First-principles data

Calculations on magnesium on the gallium site with added hydrogen near the interface of a-HfO2 on a-InGa3Zn2O8 (in the amorphous InGa3Zn2O8, 2.9 Å away from interface 1) with TASK (remark: one site in one model; a metastable level in HSE06; involves a charge at which the stack's own anions bond to each other; its depth differs with its charge; the same calculation in HSE06 missed its lab check) yield a transition level above valence band of amorphous InGa3Zn2O8 (+2/+1) of 0.01 eV.